Simulation summary

Q: What does HSE06 give for TlErSe₂ (#166)?
A: The average effective mass of the heavier carrier (HSE06) is 0.79 m₀.

Q: What does HSE06 give for Sm2O2Te (I4/mmm)?
A: The average effective mass of the heavier carrier (HSE06) is 2.46 m₀.